Formula	Symmetry	System	Functional	Remark	Result
CoCuAl (110)	F-43m	5.8 Å slab	PBEsol	doubtful	mean distance to the closest neighbouring atom 2.333 Å; slab thickness d between the centres of the outermost atoms 4.560 Å; minimum interatomic distance 2.240 Å
zinc(II) selenide	Fm-3m	-	PBE	doubtful	D(E) averaged from about 0.4 eV below to about 0.4 eV above E_F 0.247 states/eV per atom
Ga3As2P	I-4m2	(100) surface, 8.0 Å film	r2SCAN	-	ionization potential (IP) 5.30 eV
MgZn4CdO6	Cm	-	SevenNet-0 (machine-learned potential)	-	bulk modulus B_0 123 GPa
In4AsSb2P	Pm	-	PET-OMat-S+D3(BJ) (machine-learned potential)	-	ΔH_f -0.06 eV per atom
BaCd2Sb2	P-3m1	(10-11) surface, 11.0 Å film	PET-OMAD-S (machine-learned potential)	-	surface energy per unit area 0.30 J/m2
InGaPAs (11-20)	P3m1	6.1 Å slab	HSEsol	-	computed lowest direct bandgap 2.041 eV
Si2CGe	Pmm2	O-on-C substitution, 1 out of 8	PBEsol	-	D(E) averaged from about 0.4 eV below to about 0.4 eV above E_F 0.117 states/eV per atom